Simulation summary

Within r²SCAN, an H atom (neighbours Ga at 1.67 Å (which has 5 O), Zn at 1.79 Å (3 O); nearest O at 2.52 and 2.63 Å) at an O vacancy holding one H (charge +1; as H on metal; the missing O was bonded to 1 In, 1 Ga and 2 Zn; nearest metals Ga at 1.9 Å, In at 2.2 Å, Zn at 2.3 Å, Zn at 2.5 Å and Zn at 3.6 Å) in amorphous InGaZnO4 quenched at 270 K/ps (remark: such values missed their lab check, which had only other elements; a learned potential made the glass; includes a lasting rearrangement of the glass) is found to have a ²H quadrupole coupling constant C_Q of 0.074 MHz and a quadrupolar asymmetry of 0.08.